First-principles data

Formula, System, Theory, Mean Bader charge on Al atoms [e], Mean Bader charge on Hf atoms [e], Mean Bader charge on O atoms [e], Mean Bader charge on H atoms [e]
polar orthorhombic HfO2 (space group Pca2_1) with 6.25% of the cations replaced by Al and 3.12% of the anions replaced by H, "fully relaxed, single Hf30Al2O62H2 SQS", r2SCAN+rVV10, 2.60, 2.72, -1.38, -0.61